DFT results

LAK on r2SCAN geometries predicts that an H atom (neighbours In at 1.91 Å (which has 5 O), In at 2.02 Å (5 O), Zn at 2.18 Å (4 O); nearest O at 2.42 and 2.54 Å) at interstitial H (charge -1; as H on metal; nearest metals In at 1.9 Å, In at 2.0 Å, Zn at 2.2 Å, Ga at 3.2 Å and Zn at 3.3 Å) in InGaZnO4 (amorphous, low density, 5.53 g/cm³) (remark: such values missed their lab check, which had only other elements; a learned potential made the glass; usually not the lowest form at this charge; the sign means little, as η is near 1) has a quadrupole coupling C_Q of ²H of 0.034 MHz and a field-gradient asymmetry η of 0.91.